Formula; Space group; System; Theory; Remark; Result
monoclinic ScGa3O6; Cm, no. 8; +2.4% (001) biaxial strain; PBEsol; -; "energy relative to the unstrained cell 6.972 meV/atom; mean in-plane stress, positive in tension 4.321 GPa"
rhombohedral Sn2S3Te; R-3m, no. 166; uniaxial strain ∥ [11-20]: -2%; PET-OMAD-S (machine-learned potential); -; "energy relative to the unstrained cell 1.730 meV/atom; uniaxial stress, positive in tension -1.094 GPa"
B1 RbF; -; -2% (110) biaxial strain; PBE+D4; -; "energy relative to the unstrained cell 2.941 meV/atom; mean in-plane stress, positive in tension -1.033 GPa"
tetragonal Sr2SnTiO6; I4/m, no. 87; -0.5% (100) biaxial strain; PET-MAD-S 1.6 (machine-learned potential); -; "energy relative to the unstrained cell 0.684 meV/atom; mean in-plane stress, positive in tension -1.755 GPa"
SnGeBi2Te5; R3m; -1% biaxial strain in the (0001) plane; rev-vdW-DF2; -; "energy relative to the unstrained cell 1.480 meV/atom; mean in-plane stress, positive in tension -0.689 GPa"
Zr2GeSiO8; P3; +1.5% uniaxial strain along [11-20]; CHGNet 0.3.0+D3(BJ) (machine-learned potential); -; "energy relative to the unstrained cell 0.556 meV/atom; uniaxial stress, positive in tension 0.543 GPa"
rhombohedral SrBiFeMnO6; R3, no. 146; -4.5% strain along the [0001] axis, no transverse cell relaxation; PET-OMat-S (machine-learned potential); -; "energy relative to the unstrained cell 18.26 meV/atom; uniaxial stress, positive in tension -11.24 GPa"
A-type Lu2O3; -; -1.5% (0001) biaxial strain; PET-OMat-S (machine-learned potential); -; "energy relative to the unstrained cell 5.905 meV/atom; mean in-plane stress, positive in tension -5.056 GPa"
cubic LiTl2InF6; Fm-3m, no. 225; uniaxial strain ∥ [001]: +1%; vdW-DF2; -; "energy relative to the unstrained cell 0.145 meV/atom; uniaxial stress, positive in tension 0.260 GPa"
trigonal SiGe; P3m1, no. 156; under biaxial strain of +3% in the (11-20) plane, other dimensions fixed; PBEsol; doubtful; energy relative to the unstrained cell 22.51 meV/atom
orthorhombic GaAlPAs; Pmm2, no. 25; under biaxial strain of +1% in the (001) plane, other dimensions fixed; LDA; -; "energy relative to the unstrained cell 2.376 meV/atom; mean in-plane stress, positive in tension 1.740 GPa"
tetragonal Na3PaF8; I4/mmm, no. 139; uniaxial strain ∥ [001]: +2.4%; r2SCAN+rVV10; -; "energy relative to the unstrained cell 2.205 meV/atom; uniaxial stress, positive in tension 2.251 GPa"
monoclinic GeSi2O6; C2, no. 5; -3% strain along the [100] axis, no transverse cell relaxation; rigid-ion Morse (force field); -; "energy relative to the unstrained cell 2.614 meV/atom; uniaxial stress, positive in tension -2.001 GPa"
cubic LaPbAlNbO6; F-43m, no. 216; -4.5% (001) biaxial strain; PET-MAD-S 1.6 (machine-learned potential); -; "energy relative to the unstrained cell 57.63 meV/atom; mean in-plane stress, positive in tension -18.52 GPa"
BaCa3O4; C2/m; -1.5% biaxial strain in the (010) plane; PBEsol; -; "energy relative to the unstrained cell 4.271 meV/atom; mean in-plane stress, positive in tension -2.924 GPa"
LiAuO; Fddd; -2.25% uniaxial strain along [100]; MACE-MPA-0 (machine-learned potential); -; "energy relative to the unstrained cell 1.848 meV/atom; uniaxial stress, positive in tension -1.970 GPa"
WO3; Pm-3m; +1.5% biaxial strain in the (001) plane; BLYP; -; "energy relative to the unstrained cell 11.78 meV/atom; mean in-plane stress, positive in tension 8.354 GPa"
SiC; P3m1; +3% uniaxial strain along [0001]; EDIP (force field); -; "energy relative to the unstrained cell 11.65 meV/atom; uniaxial stress, positive in tension 12.01 GPa"
SnGeO3; C2/m; -0.75% biaxial strain in the (001) plane; PET-OMat-S+D3(BJ) (machine-learned potential); -; "energy relative to the unstrained cell 0.976 meV/atom; mean in-plane stress, positive in tension -1.556 GPa"
trigonal InGaSSe; P3m1, no. 156; +4.5% (0001) biaxial strain; PET-OMat-S+D3(BJ) (machine-learned potential); -; "energy relative to the unstrained cell 28.24 meV/atom; mean in-plane stress, positive in tension 3.701 GPa"
trigonal Cd2STe; P3m1, no. 156; +1.5% (0001) biaxial strain; PET-OMAD-S (machine-learned potential); -; "energy relative to the unstrained cell 3.048 meV/atom; mean in-plane stress, positive in tension 1.107 GPa"
beta-Sn3N4; -; uniaxial strain ∥ [0001]: -1.5%; PBEsol; -; "energy relative to the unstrained cell 2.687 meV/atom; uniaxial stress, positive in tension -3.378 GPa"
monoclinic TiGe2O6; C2, no. 5; -1% (010) biaxial strain; PBE; -; "energy relative to the unstrained cell 0.918 meV/atom; mean in-plane stress, positive in tension -0.616 GPa"
orthorhombic Sn4SiGe5; Imm2, no. 44; under biaxial strain of +3% in the (001) plane, other dimensions fixed; GFN1-xTB (tight binding); -; "energy relative to the unstrained cell 21.22 meV/atom; mean in-plane stress, positive in tension 3.821 GPa"